DFT results

Task: estimate the WC result for Bi2Cd4O in I4/mmm.
Answer: density of electronic states g(E) within roughly 0.2 eV on either side of the Fermi level 0.336 states/eV per atom

Q: What does mBEEF give for Zn4AuZr in P6/mmm?
A: The density of electronic states g(E) within roughly 0.2 eV on either side of the Fermi level is 0.383 states/eV per atom.

Q: What does OFR2 give for OsAgO4 in I-4?
A: The density of electronic states g(E) within roughly 0.2 eV on either side of the Fermi level is 0.644 states/eV per atom, the near-EF spin polarization is 70.34 % and the max. atomic spin moment ms is 0.475 μ_B.

Task: estimate the r2SCAN result for MoVP2 in Imm2.
Answer: density of electronic states g(E) within roughly 0.2 eV on either side of the Fermi level 0.509 states/eV per atom, avg. Fermi velocity vF 3.857 10⁵ m/s, directionally averaged bare plasma frequency 4.054 eV and directionally averaged resistivity–mean free path product 13.00 10⁻¹⁶ Ω m²

Q: What does MS-B86bl give for CV2 in P-3m1 (+2.4% uniaxial strain along [11-20], other dimensions held)?
A: The density of electronic states g(E) within roughly 0.2 eV on either side of the Fermi level is 0.440 states/eV per atom, the avg. Fermi velocity vF is 2.237 10⁵ m/s, the strain energy is 8.624 meV/atom and the tension-positive uniaxial stress is 9.815 GPa.

Task: estimate the HSE06 result for ordered TiPtCuIn0.5Al0.5 in P-4m2.
Answer: density of electronic states g(E) within roughly 0.2 eV on either side of the Fermi level 0.232 states/eV per atom

Task: estimate the HSEsol result for Nb4N5 in I4/m (+0.8% biaxial strain in the (001) plane).
Answer: density of electronic states g(E) within roughly 0.2 eV on either side of the Fermi level 0.159 states/eV per atom, strain energy 2.859 meV/atom and mean in-plane stress σ∥ (positive = tensile) 5.136 GPa

Task: estimate the TM result for NbTa2CN2 in Pm.
Answer: density of electronic states g(E) within roughly 0.2 eV on either side of the Fermi level 0.224 states/eV per atom

Task: estimate the MS2 result for GaTi4Si in I422.
Answer: density of electronic states g(E) within roughly 0.2 eV on either side of the Fermi level 0.781 states/eV per atom

Q: What does r2SCAN give for Sc2In2O in R-3m?
A: The density of electronic states g(E) within roughly 0.2 eV on either side of the Fermi level is 0.413 states/eV per atom, the directionally averaged bare plasma frequency is 5.010 eV, the unscreened plasma energy in the basal plane is 5.768 eV, the ħω_p,c is 2.961 eV, the directionally averaged resistivity–mean free path product is 14.34 10⁻¹⁶ Ω m² and the in-plane ρλ product is 11.20 10⁻¹⁶ Ω m².

Q: What does SCAN give for RuHfBaAs2 in I-4m2?
A: The density of electronic states g(E) within roughly 0.2 eV on either side of the Fermi level is 0.493 states/eV per atom.

Q: What does PBEsol give for Al4CuRu in P3m1?
A: The density of electronic states g(E) within roughly 0.2 eV on either side of the Fermi level is 0.546 states/eV per atom, the G_VRH is 64.35 GPa, the modulus of elasticity (Hill average) is 162.9 GPa, the elastic modulus C11 is 207.3 GPa, the elastic modulus C12 is 70.23 GPa and the elastic modulus C13 is 72.01 GPa.

Task: estimate the TPSS result for Sn2Au2Ca in P21/m (on the lattice of BaAu2Sn2).
Answer: density of electronic states g(E) within roughly 0.2 eV on either side of the Fermi level 0.463 states/eV per atom

Task: estimate the SCAN result for Ge3Si2C in P3m1 (+1% biaxial strain in the (10-10) plane).
Answer: density of electronic states g(E) within roughly 0.2 eV on either side of the Fermi level 0.068 states/eV per atom

Task: estimate the BEEF-vdW result for WSiC2 in P63mc.
Answer: density of electronic states g(E) within roughly 0.2 eV on either side of the Fermi level 0.377 states/eV per atom

Task: estimate the vdW-DF3-opt2 result for LaMo2Si2C in P4/mmm (+2.4% uniaxial strain along [110], other dimensions held).
Answer: density of electronic states g(E) within roughly 0.2 eV on either side of the Fermi level 0.482 states/eV per atom, strain energy 8.758 meV/atom and tension-positive uniaxial stress 7.116 GPa